Computed values

r²SCAN gives Cs10Cu9Cl20 (space group P-1, #2) a density of 3.25 g/cm³, an energy above competing phases of 29 meV/atom and a cohesive energy of 3.21 eV/atom.